## trigonal V$_3$S$_2$Se$_4$ (space group No. 164)
optB88-vdW results
theoretical band gap: 0.00 eV

## monoclinic ordered Mg$_{0.5}$Hg$_{0.5}$Se (space group No. 12)
PBEsol results
elastic Debye temperature: 163.3 K

## cubic titanium aluminide (space group No. 227)
HSE12 results
magnetic moment: 0.95 μB per atom

## trigonal GeSn$_2$ (space group No. 156), +4.5% axial strain along [0001] at fixed cross-section
revTPSS results
theoretical band gap: 0.00 eV

## tetragonal HgPbS$_2$ (mercury lead sulfide) (space group No. 115), at p = 1 GPa
GLLB-SC results
theoretical band gap: 1.29 eV

## cubic indium monoselenide (space group No. 216)
TASK results
theoretical band gap: 0.00 eV
experiment: InSe (phase not stated): band gap = 1.26 eV (direct)

## rhombohedral K$_2$BaSnI$_6$ (potassium barium tin iodide) (space group No. 146)
PBEsol results
remark: without LO-TO splitting
highest zone-center phonon: 109 cm⁻¹

## tetragonal Ti$_4$C$_5$ (titanium carbide) (space group No. 87)
r2SCAN results
lowest optical phonon at the zone centre (negative if imaginary): 258.0 cm⁻¹

## rhombohedral Al$_7$P$_2$Bi$_3$Sb$_2$ (space group No. 160)
PBEsol results
volume: 27.6 Å³ per atom

## orthorhombic SrCu$_2$O$_3$ (strontium copper oxide) (space group No. 65)
PBEsol+SOC results
density of states within about 0.2 eV of the Fermi level: 0.312 states/eV per atom

## MgMoN2 (space group P63/mmc), +2% uniaxial strain along [0001], other dimensions held
r2SCAN results
remark: without LO-TO splitting
highest zone-center phonon: 774 cm⁻¹

## tetragonal BeMgSi$_2$P$_4$ (space group No. 82)
PET-MAD-S 1.6 (machine-learned potential) results
bulk modulus: 83 GPa

## Mg2ZrZn6 (space group P6/mmm)
vdW-DF results
formation energy: -0.23 eV per atom

## tetragonal Zr-In compound Zr$_8$In (space group No. 139), in the unit cell of Ti$_8$In
PBEsol results
density of states within about 0.2 eV of the Fermi level: 0.829 states/eV per atom

## ScAlWO6 (space group P312)
HISS results
theoretical smallest direct gap: 5.090 eV

## Cs2K2Cd4AsP3 (space group Cm), at 1 GPa
r2SCAN results
remark: without LO-TO splitting
highest zone-center phonon: 304 cm⁻¹